First-principles data

Crystal	Symmetry	Case	Functional	Electron affinity [eV]
triclinic ScPSe₂S₂	P-1	(011)-oriented surface, Se-terminated, with S, P and Sc beneath, from the bulk band edges	r2SCAN+rVV10	4.94
orthorhombic lanthanum indium oxide	Pnma	(100)-oriented surface, terminated by 2 O, with LaO beneath, from the bulk band edges	HSE06	2.37
pyroxmangite (manganese(II) metasilicate)	-	(01-1)-oriented surface, terminated by O (out of MnSiO₄), with Mn, O, MnSiO₃ (out of MnSiO₄), O, MnSi, MnO₂, 2 O, MnSi₂O₂, O, MnO₃ and MnSi₂ beneath, from the bulk band edges	r2SCAN+U	2.98
tetragonal Zn₂SeS	P-4m2	(100)-oriented surface, ZnS-terminated, with ZnSe beneath, from the bulk band edges	r2SCAN	3.82
Sr4Bi2O	I4/mmm	(101) surface, ending in half a plane of SrO over Sr, from the bulk band edges	HSE06	1.23
monoclinic Zn₆Ba₃Si₄TeO₂₀	C2/m	(010)-oriented surface, terminated by half a layer of O, with Ba₃TeO₄ beneath, from the bulk band edges	r2SCAN	1.96
LiHSO4	P21/c	(010) surface, ending in LiO over O, from the bulk band edges	r2SCAN+rVV10	0.94
MgMoN2	P63/mmc	(10-11) surface, ending in Mg over Mo, from the bulk band edges	r2SCAN	2.39
cubic AlIrTiMg	F-43m	(100)-oriented surface, terminated by half a layer of TiAl, with MgIr beneath, from the bulk band edges	r2SCAN	2.78
orthorhombic NaIO₂F₂	Cmcm	(110)-oriented surface, F-terminated, with I, 2 O and F beneath, from the bulk band edges	r2SCAN	3.11
tetragonal Ni₄Ti₂HfSb₄	I-42m	(110)-oriented surface, HfNi₂Sb₂-terminated, with Ni beneath, from the bulk band edges	HSE06	3.93
orthorhombic SrGe₂B₂O₈	Pnma	(001)-oriented surface, SrO₃-terminated, with 2 B beneath, from the bulk band edges	r2SCAN	2.52
trigonal aluminum orthoarsenate	P3₁21	(01-12)-oriented surface, O-terminated, with O beneath, from the bulk band edges	r2SCAN	3.49
tetragonal BiOSe	I4/mmm	(101)-oriented surface, Bi-terminated, with O beneath, from the bulk band edges	r2SCAN	3.49
K2Y4Cu4Se9	C2/m	(001) surface, ending in Cu over Se, from the bulk band edges	HSE06	3.73
β-aluminum trifluoride	-	(110)-oriented surface, terminated by half a layer of Al₂F₂, with 4 F beneath, from the bulk band edges	HSE06	2.65